Crystal & Space group & System & Functional & Remark & Result \\
\hline
aqueous [NiF2(H2O)4] & - & octahedral, triplet & B3LYP-D4/C-PCM with no outer waters & - & maximum harmonic vibrational wavenumber 3823 cm^-1 \\
β-Ga$_2$O$_3$ & No. 12 & Te$_\text{O}$, 3-coordinate O site, mean O–Ga bond length 1.91 Å, spin-only moments 1 μB (charge +5) and 0 μB (charge +4) & HSE06 & it has rearranged away from the named sites; one charge is never the lowest (negative U); the same atoms are lower as another defect; an unsure charge correction; the host also self-traps holes; such barriers missed their lab check, and real ones can be far lower & hole capture barrier E$_b$ (classical, CCD, initial charge state q = +4) 0.00 eV; Marcus barrier for hole capture in charge state +4 0.01 eV \\
amorphous oxide of In and Zn in the atomic ratio 1:1 & - & In atom (neighbours O at 2.00, 2.13, 2.25 and 2.32 Å; H at 1.80 and 2.36 Å; nearest metal Zn at 2.96 Å; 1.8 Å from the defect) at an O vacancy holding two H (charge 0; as two H on metals; the missing O was bonded to 4 In; nearest metals In at 2.1 Å, In at 2.2 Å, In at 2.2 Å, In at 2.3 Å and Zn at 3.5 Å) & r2SCAN & such values missed their lab check, which had only other elements; a learned potential made the glass & ¹¹⁵In quadrupolar coupling constant C_Q -396 MHz; asymmetry parameter η of the electric field gradient tensor 0.37 \\
amorphous oxide with a metal composition of In:Ga:Zn = 2:1:2 & - & Zn atom (neighbours O at 1.94, 2.06 and 2.12 Å; H at 1.54 Å; nearest metal Zn at 2.95 Å; 1.54 Å from the defect) at interstitial H (charge -1; as H on metal; nearest metals Zn at 1.5 Å, Zn at 1.9 Å, Zn at 2.3 Å, In at 2.7 Å and Zn at 3.3 Å) & HSE06 on r2SCAN geometries & such values missed their lab check; a learned potential made the glass; usually not the lowest form at this charge; includes a lasting rearrangement of the glass & nuclear quadrupole coupling constant C_Q of ⁶⁷Zn -39.5 MHz; asymmetry parameter η of the electric field gradient tensor 0.52 \\
diamond cubic Si & No. 227 & v$_\text{Si}$, spin magnetic moments of 0 and 1 μB in charge states 0 and -1, respectively & HISS & the spin is unsure; a lower electronic state was found; from an extrapolated curve; such barriers missed their lab check, and real ones can be far lower & electron capture barrier E$_b$ (classical, CCD, initial charge state q = 0) 0.04 eV \\
wurtzite ZnO alloyed with Mg at 50% of the cation sites & - & (0001)-oriented film at -2% biaxial strain, single Zn$_{24}$Mg$_{24}$O$_{48}$ special quasirandom structure, monodomain & PBEsol & not checked against measurements & e$_{33}$ 1.16 C/m²; e$_{31}$ -0.72 C/m²; e$_{15}$ -0.55 C/m²; effective piezoelectric stress coefficient e$_{31}$,f of a clamped film -1.26 C/m² \\
clean Cu(111) & - & C atom (in C8H8O2Ru; bonded to O and Ru, and to Cu of the surface; one of 2 alike) of reacted tricarbonyl(1,3-cyclohexadiene)ruthenium (split into C8H8O2Ru (on Cu) and CO (on Cu)), adsorption density 1.14 nm⁻² & RPBE ΔSCF on r2SCAN+rVV10 geometries & not checked against measurements; other products may be lower & core-level C 1s binding-energy shift (relative to C bonded to O and Ru in gaseous Ru(chd)(CO)3, after adding the adsorbate-free surface's work function) -2.16 eV \\
(010) 180° domain wall in orthorhombic Pca21 Hf$_{0.917}$Y$_{0.042}$Nb$_{0.042}$O$_2$ & - & tetragonal distortion of equal sign in both domains, polar layers at the same height, 1 random configuration, cell size 216 sites & r2SCAN+rVV10 & - & avg. Hf bond length, mid-domain 2.146 Å; avg. Y bond length, mid-domain 2.270 Å; avg. Nb bond length, mid-domain 2.070 Å; mean Hf bond length at the domain wall 2.162 Å; mean Nb bond length at the domain wall 2.009 Å \\
the aqueous cleavage of the Si-O bond of SiH(SiH3)2-OH (a cluster model of silicon) by HF with H3O⁺ & - & 3 further explicit waters, etchant at 1 mol/L, its parts already together, associative path & PBE0-D3(BJ)/SMD//B3LYP-D4 & this method missed its lab check & G(reactant complex) − G(separated reactants) at 25 °C 24.0 kJ mol⁻¹; Gibbs energy change at 25 °C on going from the separated reactants to transition state 1 (Si-F formation accompanied by 3 H transfers) 46.6 kJ mol⁻¹; Gibbs free energy of the intermediate (adduct) relative to the separated reactants at 25 °C 28.5 kJ mol⁻¹; Gibbs free energy change from the separated reactants to the product complex at 25 °C 10.2 kJ mol⁻¹ \\
aqueous conversion of [Mg(C6H4O2)(H2O)4] (octahedral, singlet, ligand bound by 2 phenolic O) to [Mg(C6H4O2)(H2O)3] (trigonal bipyramidal, singlet, ligand bound by 2 phenolic O) & - & balanced by liquid water; ligand, in any protonation state: catecholate & ωB97M-V/SMD//B3LYP-D4 with no outer waters & not checked against measurements & ΔG°(25 °C) 6.0 kJ mol⁻¹ \\
zinc-blende CdTe & No. 216 & Sn$_\text{Te}$ & r2SCAN+rVV10 with HSE06 band edges & a further charge may be stable & most positive stable charge 2 e \\
substitutional P on the Si site at the Si-terminated CoSi$_2$(111)/Ru(0001) coincidence interface & - & substituting on the most compressed Si site, one solute atom per 0.86 nm², matched at 7:13 surface cells, rotated by 5.2°, Ru strained by 2% and 2% & r2SCAN & not checked against measurements; an idealized interface, with no sites tried inside the Ru & segregation energy relative to a substitutional site in bulk CoSi$_2$ (negative = favorable segregation) -0.12 eV \\